At the PBEsol level, the band of the rock of CH2 bonded to C and N (mixed with the rock of CH3 bonded to C; 2 modes per cell) at the reacting site after the step O-H* + SiMe3(NEt2) → O-SiMe2(NEt2)* + CH4 on amorphous SiO2 with a surface OH density of 4.1 nm⁻² (supercell cross-section 1.5 nm²) (remark: such values missed their lab check in r2SCAN+rVV10; one small patch, and a learned potential made the glass; the product may have lower forms) shows a harmonic freq. (intensity-weighted avg.) of 747 cm-1.